cubic perovskite strontium tin oxide (210) surface by DFT-r2SCAN -> surface energy γ 1.5 J m-2
L21 Co₂FeAl (331) surface by DFT-r2SCAN -> surface energy γ 2.8 J m-2